Simulation summary

compound, symmetry, system, functional, workfunction [eV]
Ti3Fe4Ga, P4/mmm, "(110) surface, 10.3 Å film", SOGGA, 4.59